We ran r2SCAN+rVV10 on PdBaAs₂O₇ (C2/m) and found that its calculated E_gap is 1.6 eV. We ran DFT-PBEsol on Be₂Pd (Fd3̄m) and found that its ΔEf is -0.4 eV/atom. We ran DFT-r2SCAN on barium hexafluoropalladate (R3̄m) and found that its ρ is 5.13 g cm⁻³, its decomposition energy (negative if stable) is -194 meV/atom and its E_coh is 4.04 eV/atom. When a (1̄11)-oriented Cs₄Te₂Se₃S surface (P1) is calculated with r2SCAN+rVV10, the surface energy per unit area is 0.3 J/m^2. We ran DFT-HSE06 on Cd₂GeSiP₄ (I4̄) and found that its calculated E_gap is 2.1 eV. When MnYTe₄ (P4/nmm) is calculated with r2SCAN+rVV10, the magnetic moment is 0.0 μB per atom. When Ta₄Ir₄Rb₃CsO₂₄ (Pmm2) is calculated with DFT-r2SCAN, the ρ is 6.86 g cm⁻³, the decomposition energy (negative if stable) is 19 meV/atom and the E_coh is 5.56 eV/atom. We ran r2SCAN+rVV10 on a (110)-oriented half-Heusler SnCoTa surface (F4̄3m) (spin polarisation off) and found that its work function φ is 4.6 eV. We ran DFT-HSE06 on TaNaO₂ (P6₃/mmc) and found that its calculated E_gap is 2.4 eV. We ran DD-RSH-CAM with spin-orbit coupling on ThGe₄S₆ (P1̄) and found that its offset of the lowest direct gap above the band gap calculated with DD-RSH-CAM is 0.08 eV. When Bi₅Ir₆S₂ (R3̄m) is calculated with DFT-r2SCAN, the G-modulus is 24 GPa and the E is 65 GPa. When Sn₂SbTe₂ (R3̄m) is calculated with DFT-HSE06, the calculated E_gap is 0.0 eV. We ran DFT-HSE06 on indium(I) sulfide (P3̄m1) and found that its magnetic moment is 0.0 μB per atom. When the (110) surface of NdCrBeB3 (Cmmm) is calculated with DFT-r2SCAN, the work function φ is 3.9 eV. We ran DFT-r2SCAN on HfRuTe (F-43m) and found that its bulk modulus K is 157 GPa. We ran DFT-r2SCAN on Cu₂Y₁₆P₈S₇ (P3̄m1) and found that its V/N is 22 A^3/atom.